Calculated properties

Within rev-vdW-DF2, an ordered monolayer of the phosphonic acid C12H27O3P (R-PO(OH)2 → RPO3H* + H*, R = dodecyl, H* on a surface anion) on clean α-Al₂O₃(0001) surface (5.11 molecules per nm², 1 per cell) (remark: protons moved, so the layer isn't quite the equation's product; includes a rearrangement of the surface) is found to have a number of gauche bonds in the tails of 0 per cell, a mean number of bonds to the surface of 3 per molecule and a mean bond length from the molecule's O to the surface's Al of 1.84 Å.
An ordered monolayer of the thiol C11H25NS (R-SH → RS* + ½ H2, R = 11-aminoundecyl) on clean Ru(0001) (4.54 molecules per nm², 2 per cell) was studied in rev-vdW-DF2, where its number of gauche bonds in the tails equals 0 per cell, its mean number of bonds to the surface equals 3 per molecule and its mean bond length from the molecule's S to the surface's Ru equals 2.46 Å.